DFT results

According to HSE06 hybrid DFT, ZrNbFe₂AsP (space group Pmn2₁) (remark: doubtful: it includes the strain energy of another functional's geometry) has a mixing energy relative to ZrNbFe₂P₂ and ZrNbFe₂As₂ in the Pmn21 structure of 11.23 meV/atom.
At the r2SCAN meta-GGA level, a neutral Cl vacancy in MgAgCl3 (space group R-3) (40-atom cell) shows a M_tot per cell of 1 μB and a maximum local spin moment of 0.149 μB.
At the optB86b-vdW level, a two-dimensional structure of TaMoSe₄ (space group Pm) (3 monolayers) shows an electron work function of 5.67 eV.
According to r2SCAN+D3(BJ), a two-dimensional structure of HfZrTaS₆ (space group Cm) (2 monolayers) (remark: doubtful) has an electron work function of 5.29 eV.
At the PET-OMat-S (machine-learned potential) level, Pb on the Ag site (Pb(Ag)) (next to 6 Al and 3 Y) in YAgAl (space group P31m) (sublattice concentration 1/9) shows a ΔE_sub of 0.98 eV.
According to r2SCAN-L, a neutral H interstitial defect (Hᵢ) in MnGe₂Cl₆ (space group C2/m) (pure-element reservoirs, 27-atom supercell) (remark: doubtful: it includes the strain energy of another functional's geometry) has an energy of formation of 1.37 eV.
According to DFT (PBEsol), LuCuIn (space group P6̄2m) has a lowest zone-centre optic mode frequency (negative when imaginary) of 74.53 cm-1.
According to rVV10, a two-dimensional structure of In₂SiS₂Se (space group P1̄) (1 monolayer) has a conduction-band effective mass of 0.79 m₀.
According to HSE06 hybrid DFT, Co on the Ni site (Co(Ni)) in MgTiNi₄ (space group F4̄3m) (sublattice concentration 1/16) has a ΔE_sub of 0.94 eV.
At the BEEF-vdW level, the (1 1 0) SrWO₄ surface (space group Cmc2₁) (t_film = 7.5 Å) shows a VBM depth below vacuum of 6.09 eV.
According to WC, MgCN2 (space group P63/mmc) has a calculated largest energy gap near the Fermi level of 3.525 eV and a calculated gap between the highest occupied and lowest unoccupied levels of 3.525 eV.
According to OFR2, the (10-10) surface of MnAl5 (space group P6322) (12.4 Å film) (remark: doubtful) has a calculated bandgap of 0.00 eV.
According to HISS, In₅Ga₂P₆As (space group R3m) has a calculated largest energy gap near the Fermi level of 1.361 eV and a calculated gap between the highest occupied and lowest unoccupied levels of 1.361 eV.
At the PET-MAD-S 1.6 (machine-learned potential) level, Cd substituting for In (site 1 of 2) in InGaAs2 (space group Pmm2) (1 in 6) shows a ΔE_sub of 0.76 eV.
At the r2SCAN meta-GGA level, Co on the Ir site (Co(Ir)) (5-fold site) in LaIr₂SnGe (space group Cmme) (sublattice concentration 1/12) shows a ΔE_sub of 1.04 eV.
At the DFT (PBEsol) level, Ca₄Ag₂BiSbS₈ (space group C2/m) (remark: doubtful: the cell and its end members may not have kept one structure) shows a mixing energy relative to Ca₂AgBiS₄ and Ca₂AgSbS₄ in the P2/m structure of 0.646 meV/atom.
According to vdW-DF2, Au on the Ge site (Au(Ge)) in Sr₂GeAsSb (space group P1̄) (sublattice concentration 1/6) has a density of states N(E) averaged over approximately EF ± 0.4 eV of 0.215 states/eV per atom.
According to r2SCAN+rVV10, a neutral Sn-on-Ni antisite (Sn(Ni)) (next to 6 Sn and 3 Y) in YNiSn (space group P31m) (27-atom simulation cell) has a density of states N(E) averaged over approximately EF ± 0.4 eV of 0.374 states/eV per atom.
According to DFT (PBEsol), a neutral Ni monovacancy (V(Ni)) (next to 2 Ni, 3 Sb and 3 Sn) in Ni₃Sn₂Sb₂ (space group P1) (35-atom simulation cell) has a density of states N(E) averaged over approximately EF ± 0.4 eV of 0.433 states/eV per atom.
According to HSE06 hybrid DFT, Bi on the Sb site (Bi(Sb)) in Mg₂InSbN₄ (space group Pmn2₁) (sublattice concentration 1/4) has a calculated largest energy gap near the Fermi level of 1.982 eV and a calculated gap between the highest occupied and lowest unoccupied levels of 1.982 eV.
At the r2SCAN meta-GGA level, a neutral H interstitial in BaSrZn2 (space group P4/mmm) (32-atom cell) shows a density of states N(E) averaged over approximately EF ± 0.4 eV of 0.713 states/eV per atom.
According to r2SCAN+SOC, the (0 0 1) Pt surface (space group Fm3̄m) (t_film = 9.8 Å) has an electron work function of 5.69 eV. In the lab, Pt (Fm-3m) shows a work function of 5.32 eV (Richardson plot, thermionic emission).
According to AM05, Ir substituting for Nb (site 1 of 3) in Nb5Si3 (space group Fmmm) (1 in 20) (remark: doubtful: it includes the strain energy of another functional's geometry) has a ΔE_sub of 0.32 eV.
According to r2SCAN meta-GGA, Si substituting for C in Hf2CN (space group R3m) (1 in 7) has a lattice parameter a of 3.547 angstrom, a unit-cell parameter c of 17.26 angstrom, a mean dopant–neighbour distance over the 4 closest atoms of 2.508 angstrom and an atomic volume change ΔΩ/Ω0 of 3.379 %.
At the r2SCAN meta-GGA level, the (112̄0) Sr₂SbBr surface (space group R3̄m) (t_film = 9.5 Å) shows an electron affinity χ of 2.56 eV.
At the HSE06 hybrid DFT level, Sc on the Y site (Sc(Y)) in CaYRh₄Ge₄ (space group P4/mmm) (sublattice concentration 1/4) shows a density of states N(E) averaged over approximately EF ± 0.4 eV of 0.299 states/eV per atom.
At the DFT (PBEsol) level, the (010) surface of Ce2Ni2Sn (space group Immm) (11.5 Å film) shows a surface energy per unit area of 1.26 J/m².
At the DFT (PBEsol) level, a neutral Gd monovacancy (V(Gd)) in BaGdO₃ (space group R3̄c) (pure-element reservoirs, 30-atom supercell) shows an energy of formation of 13.29 eV.
According to PET-OMat-S (machine-learned potential), the (100) surface of MgAg2GeS4 (space group I-4) (14.1 Å film) has a surface energy per unit area of 0.49 J/m².
At the r2SCAN+D3(BJ)-ATM level, a neutral Zn monovacancy (V(Zn)) in CaAg₂Zn₂ (space group I4/mmm) (pure-element reservoirs, 25-atom supercell) shows an energy of formation of 0.88 eV.
At the MS0 level, Heusler HoAg₂In shows a density of states N(E) averaged over approximately EF ± 0.4 eV of 1.374 states/eV per atom, a spin polarization near the Fermi level of -70.35 % and a maximum local spin moment of 3.503 μB.
At the PBEsol+D3(BJ) level, the (11-20) surface of Cu4Al3 (space group R3m) (6.8 Å film) (remark: doubtful: it includes the strain energy of another functional's geometry) shows a surface energy per unit area of 2.02 J/m².